Relaxed structures from a DFT study of interstitial C near the interface of nitrided SiO2 on the polar faces of 4H-SiC

They can include metastable forms and reference structures, such as a clean host or a free molecule. Learned potentials proposed many of the starting structures, and made any amorphous part.

A periodic cell (C84H3N13O62Si122, charge -1, net moment 1 μB), relaxed in r2SCAN:
284
Lattice="11.0972 0 0 -0.4268 11.089 0 -0.4669 -0.38 26.8402" pbc="T T T"
C 7.989 0.696 0.548
C 2.017 2.046 0.731
C 3.285 7.29 0.699
C 0.208 7.941 0.686
C 10.125 2.934 0.804
C 6.347 6.52 0.767
N 5.002 1.376 0.926
C 1.215 5.051 0.869
N 8.373 8.783 0.895
N 5.404 9.566 0.871
N 2.447 10.246 0.947
N 10.541 10.965 0.905
N 7.091 3.606 0.972
N 4.19 4.279 0.986
N 9.247 5.821 1.016
Si 9.726 1.133 1.312
Si 6.682 1.897 1.349
Si 5.027 7.853 1.281
Si 1.993 8.547 1.337
Si 10.045 9.282 1.297
Si 7.102 10.008 1.256
Si 1.572 0.318 1.371
Si 3.752 2.583 1.365
Si 0.759 3.325 1.43
Si 8.774 4.131 1.433
Si 5.841 4.776 1.434
Si 2.944 5.513 1.427
Si 8.05 7.075 1.417
Si 4.138 10.756 1.363
Si -0.159 6.244 1.467
C 9.682 1.13 3.218
C 6.708 1.855 3.243
C 4.992 7.772 3.201
C 1.99 8.496 3.235
C 10.125 9.235 3.213
C 7.128 10.027 3.189
C 1.576 0.374 3.258
C 3.711 2.588 3.263
C 0.743 3.331 3.298
C 8.829 4.085 3.302
C 5.856 4.828 3.303
C 2.88 5.563 3.297
C -0.12 6.286 3.32
C 7.981 7.056 3.288
C 4.141 10.732 3.252
Si 8.838 10.483 3.847
Si 6.275 0.139 3.875
Si 3.286 0.867 3.892
Si 0.298 1.601 3.887
Si 8.405 2.351 3.887
Si 5.426 3.089 3.897
Si 2.453 3.827 3.913
Si 10.545 4.56 3.922
Si 7.557 5.327 3.921
Si 4.582 6.062 3.903
Si 1.59 6.785 3.906
Si 9.69 7.537 3.908
Si 6.699 8.297 3.861
Si 3.708 9.005 3.863
Si 0.72 9.736 3.877
C 6.277 0.137 5.78
C 3.29 0.872 5.788
C 0.301 1.607 5.78
C 8.413 2.35 5.784
C 5.433 3.093 5.788
C 2.448 3.834 5.797
C 10.549 4.569 5.803
C 7.558 5.324 5.804
C 4.581 6.063 5.793
C 1.588 6.791 5.799
C 9.69 7.537 5.795
C 6.695 8.283 5.771
C 3.711 9.004 5.773
C 0.727 9.735 5.776
C 8.837 10.479 5.756
Si 1.582 0.37 6.397
Si 9.69 1.109 6.392
Si 6.707 1.859 6.412
Si 3.728 2.6 6.408
Si 0.736 3.335 6.406
Si 8.834 4.084 6.404
Si 5.852 4.824 6.417
Si 2.876 5.563 6.412
Si -0.127 6.304 6.409
Si 7.98 7.05 6.415
Si 4.995 7.785 6.414
Si 2.008 8.513 6.42
Si 10.117 9.258 6.411
Si 7.129 9.999 6.403
Si 4.141 10.729 6.409
C 1.584 0.367 8.28
C 9.69 1.106 8.274
C 6.706 1.864 8.304
C 3.732 2.605 8.288
C 0.736 3.339 8.289
C 8.828 4.091 8.278
C 5.848 4.824 8.307
C 2.877 5.565 8.292
C -0.133 6.311 8.287
C 7.981 7.048 8.31
C 4.992 7.781 8.307
C 2.005 8.514 8.32
C 10.118 9.263 8.307
C 7.127 9.997 8.3
C 4.139 10.73 8.308
Si -0.117 -0.103 8.936
Si 7.986 0.631 8.933
Si 4.997 1.369 8.937
Si 2.034 2.082 8.887
Si 10.093 2.84 8.867
Si 7.131 3.595 8.931
Si 4.143 4.33 8.943
Si 1.163 5.098 8.889
Si 9.267 5.808 8.931
Si 6.272 6.551 8.939
Si 8.411 8.776 8.94
Si 5.42 9.5 8.944
Si 3.287 7.283 8.953
Si 0.291 8.025 8.952
Si 2.43 10.239 8.954
C 2.042 2.073 10.748
C 10.086 2.84 10.717
C -0.11 -0.093 10.843
C 7.989 0.638 10.831
C 4.992 1.371 10.832
C 7.138 3.601 10.825
C 4.145 4.334 10.85
C 1.163 5.111 10.751
C 9.27 5.806 10.834
C 6.274 6.552 10.833
C 8.413 8.785 10.835
C 5.414 9.493 10.844
C 3.278 7.277 10.859
C 0.277 8.023 10.862
C 2.423 10.235 10.867
Si 0.731 3.339 11.155
Si 9.708 1.149 11.443
Si 6.701 1.877 11.442
Si 8.864 4.068 11.44
Si 7.988 7.053 11.438
Si 1.59 0.4 11.507
Si 3.703 2.606 11.46
Si 5.865 4.828 11.469
Si 2.843 5.546 11.486
Si -0.123 6.281 11.492
Si 4.985 7.762 11.486
Si 1.983 8.501 11.49
Si 10.116 9.286 11.483
Si 7.118 10.007 11.46
Si 4.14 10.734 11.467
C 0.733 3.334 12.88
C 9.725 1.177 13.342
C 6.686 1.891 13.308
C 7.995 7.065 13.303
C 7.107 10.019 13.349
C 3.688 2.619 13.364
C 8.9 4.055 13.358
C 5.904 4.842 13.373
C 2.824 5.512 13.421
C -0.13 6.259 13.446
C 4.968 7.738 13.401
C 1.965 8.492 13.373
C 10.109 9.318 13.395
C 4.136 10.722 13.358
C 1.592 0.423 13.499
Si 0.359 1.846 13.907
Si 8.405 2.365 13.935
Si 2.215 3.744 13.892
Si -0.375 4.389 13.908
Si 7.658 5.336 13.922
Si 3.681 8.992 13.931
Si 6.252 0.173 13.962
Si 3.336 0.9 14.014
Si 5.425 3.14 13.978
Si 4.556 5.982 14.029
Si 9.672 7.587 13.968
Si 6.695 8.272 13.973
Si 8.8 10.562 13.959
Si 1.567 6.738 14.087
Si 0.716 9.749 14.08
C 0.739 3.308 15.2
O 7.945 5.451 15.535
H 6.699 8.26 15.453
O 3.641 0.995 15.633
O 8.392 2.201 15.575
O 3.484 8.946 15.554
O 8.544 10.75 15.593
N 6.295 0.436 15.705
N 5.391 3.135 15.723
O 4.577 5.741 15.661
N 9.493 7.777 15.679
N 0.734 9.428 15.825
N 1.631 6.797 15.864
Si 7.917 0.769 16.216
Si 5.053 1.512 16.308
H 0.732 3.284 16.289
Si 2.135 8.437 16.305
Si 8.969 6.319 16.443
Si 4.97 4.528 16.69
O 10.349 5.45 16.701
Si -0.626 8.773 16.707
Si 0.61 6.252 17.184
O 3.752 3.967 17.622
O 6.07 5.153 17.714
O 0.035 7.685 17.726
O 7.918 0.88 17.796
O 8.182 6.747 17.753
O 2.603 8.423 17.827
O 9.744 9.678 17.831
O 4.892 1.611 17.913
Si 6.839 6.306 18.546
O 1.159 5.647 18.602
Si 3.937 2.734 18.704
O 5.958 7.66 18.711
O 0.278 0.631 18.809
O 2.501 1.977 18.909
Si 10.012 10.457 19.221
Si 7.628 0.391 19.306
O 6.039 10.338 19.332
Si 2.48 8.851 19.369
O 2.07 10.414 19.377
Si 1.725 0.744 19.547
O 9.008 -0.259 19.802
Si 5.546 8.83 19.753
O 7.457 5.75 19.921
Si 0.701 6.361 20.029
O 3.957 8.789 20.005
O 10.156 6.211 20.112
O 1.444 7.825 20.091
O 7.451 1.735 20.182
C 4.558 3.371 20.301
O 4.466 4.646 20.516
O -0.365 9.784 20.548
Si 8.825 5.494 20.744
O 8.995 3.873 20.875
O 1.393 0.864 21.149
O 6.252 8.446 21.148
Si 8.011 2.681 21.394
O 1.198 5.643 21.393
Si 0.243 10.642 21.812
Si 5.228 2.664 21.855
O 5.499 1.051 22.124
O 6.713 3.324 22.103
O 8.572 6.128 22.203
O 7.615 10.414 22.188
O 8.824 1.787 22.483
Si 6.614 9.197 22.514
O 10.575 -0.085 22.818
O 1.341 9.906 22.756
Si 9.033 0.278 23.022
Si 1.362 5.746 22.988
O 4.235 3.007 23.089
O 5.313 9.796 23.25
Si 5.307 0.243 23.506
O 1.957 4.34 23.483
Si 7.735 6.595 23.48
O 2.377 6.917 23.451
O 7.345 8.15 23.46
O 6.391 5.713 23.688
O -0.031 6.052 23.753
O 3.75 0.244 23.872
Si 3.261 3.672 24.145
Si 2.07 10.374 24.135
O 8.664 -0.005 24.594
O 4.605 7.361 24.745
O 6.167 0.84 24.771
O 8.672 6.518 24.776
Si 3.002 7.539 24.796
O 4.174 4.767 24.917
Si 5.313 5.904 24.863
O 2.575 9.073 24.926
O 1.528 0.149 25.095
Si 10.153 6.028 25.085
O -0.059 2.142 25.215
O 2.634 2.591 25.177
O 8.271 2.356 25.347
Si 7.617 0.848 25.508
O 9.981 4.455 25.48
Si 1.421 1.651 25.696
Si 9.732 2.897 25.824
O 2.503 6.732 26.125
O -0.289 7.135 26.118
O 6.187 5.911 26.221
H 0.793 4.675 26.619

A periodic cell (C84H3N13O62Si122, charge -1, net moment 1 μB), relaxed in r2SCAN:
284
Lattice="11.0972 0 0 -0.4268 11.089 0 -0.4669 -0.38 26.8402" pbc="T T T"
C 7.997 0.695 0.563
C 2.015 2.041 0.738
C 3.286 7.291 0.696
C 0.208 7.939 0.684
C 10.127 2.932 0.811
C 6.347 6.519 0.766
N 5.003 1.373 0.933
C 1.216 5.049 0.871
N 8.375 8.78 0.897
N 5.407 9.566 0.876
N 10.543 10.963 0.909
N 7.093 3.604 0.978
N 4.192 4.277 0.989
N 9.247 5.819 1.02
N 2.448 10.244 0.95
Si 9.729 1.129 1.319
Si 6.682 1.896 1.349
Si 5.028 7.853 1.279
Si 1.993 8.546 1.335
Si 10.047 9.281 1.297
Si 7.106 10.007 1.258
Si 1.574 0.316 1.372
Si 3.752 2.581 1.364
Si 0.761 3.322 1.433
Si 8.775 4.13 1.434
Si 5.841 4.774 1.434
Si 2.946 5.511 1.423
Si 8.049 7.072 1.416
Si 4.138 10.755 1.361
Si -0.159 6.242 1.464
C 9.685 1.129 3.224
C 6.709 1.853 3.245
C 4.992 7.77 3.201
C 1.989 8.494 3.235
C 10.125 9.233 3.215
C 7.129 10.024 3.192
C 1.576 0.371 3.261
C 3.711 2.587 3.264
C 0.744 3.33 3.301
C 8.829 4.084 3.304
C 5.856 4.826 3.304
C 2.881 5.561 3.296
C -0.12 6.283 3.319
C 7.982 7.055 3.29
C 4.14 10.73 3.253
Si 8.837 10.482 3.849
Si 6.275 0.137 3.878
Si 3.286 0.865 3.894
Si 0.3 1.6 3.891
Si 8.406 2.349 3.891
Si 5.425 3.086 3.898
Si 2.453 3.826 3.913
Si 10.546 4.558 3.924
Si 7.556 5.325 3.924
Si 4.582 6.06 3.903
Si 1.59 6.783 3.908
Si 9.691 7.534 3.909
Si 6.698 8.294 3.862
Si 3.708 9.002 3.864
Si 0.72 9.733 3.879
C 6.274 0.135 5.782
C 3.288 0.87 5.789
C 0.299 1.605 5.782
C 8.41 2.348 5.786
C 5.431 3.091 5.788
C 2.446 3.832 5.798
C 10.547 4.567 5.804
C 7.556 5.322 5.805
C 4.578 6.061 5.793
C 1.586 6.788 5.799
C 9.688 7.535 5.795
C 6.693 8.28 5.772
C 3.708 9.002 5.773
C 0.724 9.733 5.777
C 8.835 10.477 5.757
Si 1.579 0.368 6.399
Si 9.688 1.107 6.394
Si 6.705 1.857 6.414
Si 3.726 2.598 6.409
Si 0.734 3.333 6.407
Si 8.832 4.082 6.406
Si 5.85 4.822 6.418
Si 2.874 5.561 6.412
Si -0.129 6.302 6.41
Si 7.977 7.048 6.416
Si 4.992 7.782 6.415
Si 2.006 8.511 6.42
Si 10.115 9.256 6.412
Si 7.127 9.996 6.404
Si 4.139 10.727 6.41
C 1.581 0.365 8.28
C 9.688 1.104 8.274
C 6.704 1.861 8.303
C 3.73 2.603 8.287
C 0.734 3.337 8.288
C 8.826 4.088 8.278
C 5.846 4.821 8.306
C 2.875 5.563 8.291
C -0.136 6.309 8.287
C 7.979 7.046 8.309
C 4.99 7.779 8.306
C 2.003 8.511 8.319
C 10.116 9.26 8.306
C 7.125 9.995 8.299
C 4.137 10.727 8.307
Si -0.119 -0.105 8.936
Si 7.984 0.629 8.934
Si 4.995 1.366 8.937
Si 2.031 2.079 8.887
Si 10.091 2.838 8.867
Si 7.129 3.592 8.932
Si 4.141 4.327 8.943
Si 1.161 5.095 8.889
Si 9.265 5.805 8.932
Si 6.27 6.548 8.939
Si 8.409 8.773 8.941
Si 5.418 9.497 8.943
Si 3.285 7.28 8.953
Si 0.289 8.022 8.952
Si 2.427 10.236 8.954
C 2.04 2.07 10.746
C 10.083 2.837 10.716
C 1.161 5.108 10.749
C -0.113 -0.095 10.841
C 7.986 0.635 10.83
C 4.99 1.369 10.83
C 7.136 3.599 10.824
C 4.143 4.331 10.847
C 9.268 5.803 10.833
C 6.272 6.55 10.831
C 8.41 8.783 10.834
C 5.411 9.49 10.841
C 3.276 7.273 10.857
C 0.275 8.02 10.86
C 2.42 10.232 10.864
Si 0.728 3.336 11.155
Si 9.706 1.146 11.443
Si 6.697 1.875 11.442
Si 8.862 4.065 11.441
Si 7.985 7.05 11.438
Si 1.586 0.397 11.506
Si 3.701 2.604 11.459
Si 5.863 4.825 11.469
Si 2.841 5.543 11.486
Si -0.125 6.278 11.492
Si 4.983 7.759 11.485
Si 1.981 8.498 11.488
Si 10.113 9.283 11.483
Si 7.115 10.004 11.46
Si 4.138 10.73 11.464
C 0.729 3.332 12.878
C 9.721 1.175 13.341
C 6.681 1.889 13.307
C 7.993 7.062 13.301
C 7.103 10.016 13.347
C 3.685 2.617 13.36
C 8.897 4.053 13.358
C 5.901 4.84 13.371
C 2.822 5.508 13.418
C -0.133 6.255 13.443
C 4.965 7.736 13.397
C 1.963 8.488 13.369
C 10.106 9.316 13.393
C 4.133 10.718 13.352
C 1.588 0.419 13.493
Si 0.356 1.843 13.905
Si 8.4 2.362 13.935
Si 2.212 3.74 13.89
Si -0.378 4.386 13.908
Si 7.654 5.333 13.923
Si 3.678 8.989 13.928
Si 6.248 0.172 13.96
Si 3.331 0.897 14.005
Si 5.421 3.139 13.981
Si 4.554 5.98 14.028
Si 9.67 7.584 13.966
Si 6.692 8.269 13.972
Si 8.796 10.559 13.959
Si 1.564 6.734 14.085
Si 0.715 9.744 14.078
C 0.736 3.305 15.199
O 7.938 5.45 15.536
H 6.695 8.257 15.451
O 3.482 8.939 15.549
O 3.632 0.991 15.62
O 8.386 2.197 15.573
O 8.536 10.748 15.589
N 6.286 0.435 15.699
N 5.383 3.136 15.725
O 4.576 5.742 15.659
N 9.491 7.773 15.674
N 0.735 9.421 15.819
N 1.627 6.788 15.858
Si 7.908 0.766 16.217
Si 5.04 1.508 16.302
H 0.73 3.278 16.288
Si 2.134 8.428 16.302
Si 8.961 6.32 16.444
Si 4.962 4.532 16.697
O 10.34 5.448 16.703
Si -0.625 8.769 16.702
Si 0.607 6.245 17.182
O 3.737 3.98 17.623
O 6.046 5.176 17.73
O 8.166 6.766 17.743
O 0.036 7.679 17.717
O 7.906 0.872 17.793
O 2.608 8.402 17.821
O 9.747 9.668 17.823
O 4.853 1.603 17.897
O 1.157 5.647 18.602
Si 6.832 6.329 18.552
Si 3.877 2.712 18.68
O 5.942 7.675 18.736
O 0.204 0.643 18.818
O 2.418 1.972 18.787
Si 9.979 10.44 19.226
Si 7.608 0.387 19.306
O 2.016 10.418 19.311
O 5.988 10.365 19.326
Si 2.455 8.865 19.352
Si 1.679 0.756 19.501
Si 5.517 8.859 19.766
O 8.525 10.743 19.78
O 7.455 5.762 19.92
Si 0.689 6.371 20.025
O 3.924 8.812 20.007
O 10.148 6.223 20.103
O 1.425 7.837 20.079
O 7.506 1.736 20.17
C 4.509 3.104 20.293
O -0.382 9.797 20.559
Si 8.825 5.491 20.74
O 9.018 3.876 20.857
O 4.516 4.292 20.987
O 1.397 0.876 21.113
O 6.218 8.487 21.165
Si 8.018 2.692 21.389
O 1.198 5.656 21.385
Si 0.246 10.67 21.803
Si 5.218 2.767 21.863
O 6.742 3.384 22.065
O 5.625 1.132 22.198
O 8.576 6.126 22.2
O 7.661 10.407 22.19
O 8.83 1.808 22.493
Si 6.622 9.227 22.528
O 1.348 9.931 22.741
O 10.596 -0.042 22.827
Si 9.045 0.3 23.025
Si 1.383 5.734 22.979
O 4.27 2.904 23.198
O 5.352 9.846 23.293
O 1.991 4.325 23.445
Si 5.335 0.303 23.526
Si 7.736 6.6 23.472
O 2.392 6.91 23.45
O 7.347 8.153 23.454
O 6.39 5.724 23.69
O -0.007 6.031 23.76
O 3.765 0.252 23.857
Si 2.087 10.39 24.118
Si 3.276 3.662 24.154
O 8.661 0.015 24.596
O 8.682 6.517 24.765
O 4.609 7.375 24.765
Si 3.004 7.548 24.793
O 6.141 0.843 24.861
O 4.165 4.789 24.918
Si 5.313 5.913 24.863
O 2.568 9.079 24.913
O 1.547 0.16 25.092
Si 10.16 6.024 25.078
O -0.067 2.133 25.226
O 2.61 2.633 25.222
O 8.264 2.367 25.366
Si 7.614 0.855 25.52
O 9.984 4.457 25.493
Si 1.42 1.654 25.699
Si 9.73 2.898 25.828
O 2.497 6.746 26.126
O -0.289 7.132 26.119
O 6.191 5.909 26.223
H 0.793 4.669 26.621

A periodic cell (C84H3N13O62Si122, charge -2, net moment 2 μB), relaxed in r2SCAN:
284
Lattice="11.0972 0 0 -0.4268 11.089 0 -0.4669 -0.38 26.8402" pbc="T T T"
C 7.988 0.695 0.544
C 2.014 2.047 0.731
C 3.286 7.291 0.7
C 0.208 7.942 0.688
C 10.125 2.938 0.804
C 6.346 6.524 0.769
N 5.001 1.379 0.924
C 1.215 5.051 0.868
N 8.37 8.786 0.896
N 5.401 9.566 0.867
N 2.446 10.246 0.947
N 10.54 10.965 0.906
N 7.088 3.607 0.97
N 4.189 4.281 0.988
N 9.246 5.822 1.016
Si 9.721 1.138 1.311
Si 5.025 7.856 1.28
Si 1.993 8.546 1.338
Si 10.045 9.283 1.298
Si 7.097 10.014 1.254
Si 1.571 0.318 1.373
Si 6.684 1.894 1.351
Si 3.75 2.583 1.365
Si 0.757 3.327 1.429
Si 8.773 4.128 1.437
Si 5.84 4.779 1.434
Si 2.942 5.516 1.427
Si 8.05 7.078 1.419
Si 4.14 10.759 1.366
Si -0.16 6.243 1.469
C 9.68 1.13 3.219
C 6.707 1.857 3.245
C 4.991 7.774 3.202
C 1.989 8.498 3.237
C 10.125 9.234 3.213
C 7.128 10.03 3.188
C 1.575 0.376 3.258
C 3.709 2.589 3.262
C 0.742 3.332 3.298
C 8.829 4.086 3.305
C 5.856 4.83 3.302
C 2.879 5.565 3.297
C -0.122 6.287 3.322
C 7.978 7.057 3.289
C 4.141 10.733 3.254
Si 8.84 10.482 3.847
Si 6.275 0.141 3.869
Si 3.286 0.867 3.888
Si 0.298 1.598 3.886
Si 8.405 2.352 3.88
Si 5.426 3.09 3.895
Si 2.454 3.828 3.911
Si 10.543 4.562 3.919
Si 7.558 5.328 3.919
Si 4.583 6.062 3.902
Si 1.588 6.786 3.901
Si 9.688 7.537 3.905
Si 6.702 8.298 3.86
Si 3.707 9.008 3.86
Si 0.719 9.739 3.875
C 6.28 0.136 5.78
C 3.294 0.872 5.788
C 0.304 1.606 5.781
C 8.417 2.348 5.782
C 5.436 3.092 5.788
C 2.451 3.833 5.798
C 10.553 4.567 5.803
C 7.561 5.323 5.804
C 4.583 6.063 5.793
C 1.591 6.789 5.798
C 9.693 7.536 5.796
C 6.698 8.282 5.771
C 3.715 9.002 5.774
C 0.73 9.734 5.777
C 8.841 10.478 5.757
Si 1.584 0.369 6.396
Si 9.694 1.108 6.391
Si 6.711 1.858 6.409
Si 3.73 2.599 6.406
Si 0.739 3.334 6.404
Si 8.836 4.082 6.401
Si 5.855 4.823 6.415
Si 2.879 5.563 6.41
Si -0.125 6.303 6.407
Si 7.982 7.05 6.413
Si 4.998 7.784 6.412
Si 2.01 8.512 6.417
Si 10.12 9.258 6.41
Si 7.133 9.997 6.401
Si 4.145 10.729 6.406
C 1.584 0.367 8.281
C 9.69 1.106 8.276
C 6.707 1.863 8.303
C 3.733 2.604 8.289
C 0.737 3.339 8.29
C 8.829 4.09 8.278
C 5.849 4.823 8.308
C 2.878 5.565 8.293
C -0.132 6.31 8.287
C 7.982 7.048 8.31
C 4.993 7.781 8.309
C 2.005 8.514 8.319
C 10.119 9.262 8.308
C 7.128 9.997 8.301
C 4.14 10.729 8.308
Si -0.116 -0.103 8.935
Si 7.986 0.631 8.933
Si 4.998 1.368 8.935
Si 2.034 2.081 8.886
Si 10.094 2.84 8.867
Si 7.132 3.594 8.93
Si 4.144 4.329 8.942
Si 1.163 5.097 8.889
Si 9.268 5.807 8.93
Si 6.273 6.55 8.938
Si 8.412 8.775 8.939
Si 5.421 9.5 8.943
Si 3.288 7.283 8.953
Si 0.292 8.024 8.95
Si 2.43 10.238 8.952
C 2.041 2.073 10.749
C 10.085 2.84 10.719
C -0.11 -0.093 10.844
C 7.988 0.637 10.831
C 4.992 1.371 10.831
C 7.138 3.601 10.824
C 1.162 5.11 10.752
C 9.27 5.805 10.834
C 6.274 6.552 10.833
C 8.412 8.785 10.836
C 5.413 9.493 10.845
C 4.144 4.333 10.85
C 3.278 7.276 10.859
C 0.277 8.023 10.861
C 2.422 10.233 10.866
Si 0.73 3.339 11.157
Si 9.707 1.149 11.442
Si 6.701 1.876 11.441
Si 8.864 4.067 11.44
Si 7.988 7.053 11.438
Si 1.591 0.4 11.507
Si 3.702 2.604 11.46
Si 5.865 4.827 11.468
Si 2.841 5.546 11.486
Si -0.122 6.281 11.492
Si 4.984 7.762 11.485
Si 1.983 8.499 11.489
Si 10.116 9.285 11.483
Si 7.116 10.007 11.46
Si 4.139 10.733 11.467
C 0.734 3.332 12.882
C 9.724 1.176 13.343
C 6.684 1.89 13.309
C 7.995 7.064 13.303
C 3.687 2.617 13.364
C 8.9 4.054 13.359
C 5.904 4.84 13.373
C 2.824 5.51 13.42
C -0.13 6.257 13.446
C 4.968 7.736 13.401
C 1.965 8.49 13.373
C 10.109 9.317 13.397
C 7.107 10.018 13.35
C 4.136 10.719 13.359
C 1.593 0.421 13.498
Si 0.358 1.842 13.911
Si 8.404 2.364 13.933
Si 2.217 3.742 13.895
Si -0.375 4.387 13.908
Si 7.657 5.334 13.921
Si 3.681 8.99 13.93
Si 6.251 0.173 13.963
Si 3.336 0.899 14.011
Si 5.423 3.138 13.98
Si 4.556 5.98 14.03
Si 9.672 7.585 13.966
Si 6.695 8.27 13.972
Si 8.8 10.561 13.96
Si 1.567 6.735 14.084
Si 0.717 9.748 14.079
C 0.739 3.307 15.203
O 7.944 5.45 15.534
H 6.699 8.258 15.453
O 3.638 0.992 15.632
O 8.391 2.2 15.574
O 3.485 8.939 15.553
O 8.54 10.749 15.594
N 6.292 0.436 15.706
N 5.39 3.134 15.723
O 4.575 5.74 15.662
N 9.494 7.774 15.679
N 0.737 9.424 15.825
N 1.628 6.792 15.863
Si 7.913 0.769 16.215
Si 5.047 1.513 16.314
H 0.734 3.282 16.292
Si 2.136 8.431 16.303
Si 8.964 6.319 16.445
Si 4.963 4.525 16.694
O 10.344 5.449 16.708
Si -0.623 8.77 16.704
Si 0.608 6.248 17.183
O 3.747 3.966 17.621
O 6.069 5.156 17.708
O 0.037 7.682 17.724
O 7.921 0.877 17.795
O 8.172 6.752 17.75
O 2.607 8.413 17.825
O 9.749 9.675 17.827
O 4.888 1.611 17.915
Si 6.83 6.306 18.548
O 1.157 5.643 18.601
Si 3.938 2.743 18.725
O 5.951 7.661 18.713
O 0.262 0.634 18.811
O 2.494 1.964 18.867
Si 10.008 10.451 19.221
Si 7.625 0.387 19.304
O 6.029 10.342 19.325
Si 2.475 8.85 19.364
O 2.052 10.408 19.36
Si 1.72 0.749 19.53
Si 5.54 8.835 19.753
O 8.569 10.8 19.794
O 7.46 5.756 19.921
Si 0.7 6.358 20.029
O 3.95 8.798 20.006
O 10.155 6.21 20.108
O 1.442 7.822 20.087
O 7.472 1.729 20.181
C 4.55 3.369 20.299
O 4.48 4.67 20.543
O -0.366 9.785 20.549
Si 8.824 5.494 20.744
O 8.995 3.874 20.873
O 1.396 0.867 21.135
O 6.25 8.457 21.146
Si 8.008 2.683 21.397
O 1.192 5.643 21.393
Si 5.217 2.679 21.83
Si 0.247 10.65 21.806
O 5.503 1.058 22.11
O 6.714 3.324 22.103
O 8.574 6.13 22.202
O 7.624 10.418 22.188
O 8.83 1.793 22.483
Si 6.617 9.206 22.513
O 1.347 9.916 22.749
O 10.58 -0.077 22.814
Si 9.038 0.285 23.024
Si 1.368 5.743 22.988
O 4.261 2.998 23.11
O 5.318 9.809 23.248
Si 5.313 0.26 23.495
O 1.97 4.337 23.471
Si 7.736 6.597 23.48
O 2.375 6.921 23.45
O 7.347 8.153 23.454
O 6.394 5.717 23.69
O -0.025 6.043 23.755
O 3.756 0.251 23.867
Si 3.272 3.671 24.142
Si 2.076 10.383 24.131
O 8.669 -0.002 24.593
O 4.605 7.366 24.734
O 6.174 0.847 24.764
O 8.678 6.524 24.771
Si 3.002 7.544 24.795
O 4.171 4.776 24.918
Si 5.313 5.909 24.863
O 2.578 9.079 24.917
O 1.532 0.157 25.088
Si 10.156 6.027 25.088
O -0.059 2.142 25.21
O 2.631 2.599 25.177
O 8.275 2.358 25.345
Si 7.62 0.85 25.51
O 9.978 4.455 25.478
Si 1.421 1.656 25.699
Si 9.734 2.898 25.829
O 2.502 6.741 26.123
O -0.287 7.136 26.117
O 6.186 5.921 26.22
H 0.794 4.675 26.619
